First-principles data

rutile titanium(IV) oxide in P4₂/mnm, Al(Ti)–F(O) complex, charge -1, spin 1/2, about C1 symmetry, nucleus: Ti with 6 O at 1.92 to 2.00 Å, 3.57 Å from the atom with the most spin, mean of 2 alike by r²SCAN on HSE06 geometries (remark: hardly checked against measurements for such a metal; the orbital term is left out, and may be large; in a test radical the isotropic part was over 25% off the all-electron value) → axial ⁴⁷Ti hyperfine coupling b (A∥ = a + 2b) -0.41 MHz